DFT results

formula & functional & remark & Eb at the lowest-energy site, relative to the free atom (positive = bound) [eV] & energy of the transition state for crossing the sheet, with the free atom as zero [eV] & energy of the most strongly bound site measured from the adatom state on the pristine sheet [eV] & energy change from an adatom on the pristine sheet to the transition state for crossing the sheet [eV] \\
\hline
lone Y atom on a free-standing graphene membrane with a 21.8° tilt grain boundary consisting of pentagons and heptagons & rev-vdW-DF2 on r²SCAN+rVV10 geometries & the same calculation in r2SCAN+rVV10 missed its lab check & 2.79 & 3.73 & -1.10 & 5.43 \\